First-principles data

Crystal  Symmetry  Theory  Average nearest-neighbor distance at the 6-coordinate Ca site [Å]
monoclinic CaP4  P21/c  HSE  2.974
monoclinic CaWO4  P2/c  r²SCAN  2.367
monoclinic Rb2CaCd2O4  C2/m  r²SCAN  2.450
CaHfO3  C2/m  r²SCAN  2.399